DFT results

Zr2Ti2In in I4/mmm / DFT (r2SCAN) / reflectivity for light of wavelength 450 nm: 51 % / reflectivity for light of wavelength 550 nm: 57 % / reflectivity for light of wavelength 633 nm: 55 % / reflectivity for light of wavelength 650 nm: 56 %
hexagonal AuGa<sub>3</sub>Sr<sub>2</sub> in P-6m2, hexagonal / DFT (r2SCAN) / V/N: 26 Å³/atom
orthorhombic Au<sub>4</sub>CrPd<sub>3</sub> in Immm, orthorhombic / DFT (r2SCAN) / intraband plasma frequency: 4.01 eV / rms band velocity at the Fermi level: 5.10 ×10⁵ m/s / ρλ: 17.2 ×10⁻¹⁶ Ω m² / smallest principal plasma frequency: 3.73 eV / max. plasma freq.: 4.23 eV / ρλ along the most favorable axis: 16.0 ×10⁻¹⁶ Ω m²
orthorhombic La<sub>2</sub>NiPtSi<sub>4</sub> in Amm2, orthorhombic / DFT (r2SCAN) (remark: metallic, and in good metals electrons carry most of the heat) / B/G ratio: 1.87 / longitudinal elastic wave velocity (v<sub>l</sub>): 5.24 km/s / transverse sound velocity: 2.93 km/s / average sound velocity: 3.26 km/s / Debye temperature (Θ<sub>D</sub>): 364 K / lower limit of lattice thermal conductivity: 0.87 W/m-K
orthorhombic CoGeHf in Pnma, orthorhombic / DFT (r2SCAN) / Ge 4p orbital occupancy per atom: 3.2 / centre of gravity of the occupied Ge 4p states with respect to the Fermi energy: -3.73 eV
monoclinic Ca<sub>2</sub>CoNiO<sub>12</sub>Si<sub>4</sub> in C2, monoclinic / r²SCAN+U / ⟨V<sub>Bader</sub>⟩(Ca): 11.6 Å^3 / ⟨V<sub>Bader</sub>⟩(Ni): 8.7 Å^3 / ⟨V<sub>Bader</sub>⟩(Co): 8.9 Å^3 / ⟨V<sub>Bader</sub>⟩(Si): 2.8 Å^3 / ⟨V<sub>Bader</sub>⟩(O): 14.0 Å^3
triclinic Cl<sub>6</sub>Li<sub>2</sub>MnRb in P1, triclinic / r²SCAN+U+rVV10 shifted to the HSE06 gap / refractive index n at 54° from [010] (λ = 589 nm): 2.17 / principal refractive index at 589 nm (28° from a): 2.38 / refractive index n at 45° from [010] (λ = 589 nm): 2.41
monoclinic CoIO<sub>2</sub>Sb in P2<sub>1</sub>/m, monoclinic / r²SCAN+U+rVV10 / shortest Co–O distance: 2.02 Å / shortest Sb–O distance: 2.05 Å / shortest Co–I distance: 2.61 Å
orthorhombic MnO<sub>4</sub>P in Pnma, orthorhombic / r²SCAN+U / electron effective mass for density of states calculations: 2.1 m_e / effective density of states at the conduction band edge at 300 K: 7.9e+19 cm^-3 / gap to the next-higher conduction band in the same spin channel: 0.03 eV / spin splitting between the conduction band edges: 2.04 eV / hole effective mass m<sub>h</sub>*: 3.5 m_e / valence-band density-of-states effective mass: 3.8 m_e
orthorhombic InNi<sub>2</sub>Tm<sub>2</sub> in Cmmm, orthorhombic / DFT (r2SCAN) / In 5p orbital occupancy per atom: 2.3 / centre of gravity of the occupied In 5p states with respect to the Fermi energy: -2.26 eV
tetragonal AsCaIr<sub>2</sub>Si in P4/nmm, tetragonal / DFT (r2SCAN) (remark: metallic, and in good metals electrons carry most of the heat) / B/G ratio: 3.26 / longitudinal elastic wave velocity (v<sub>l</sub>): 4.72 km/s / transverse sound velocity: 2.20 km/s / average sound velocity: 2.48 km/s / Debye temperature (Θ<sub>D</sub>): 285 K / lower limit of lattice thermal conductivity: 0.76 W/m-K
V6C2N in P-3m1 / DFT (r2SCAN) / Re(ε) at 633 nm: 3.2 / absorptive part ε<sub>2</sub> of the complex permittivity for 633 nm light: 27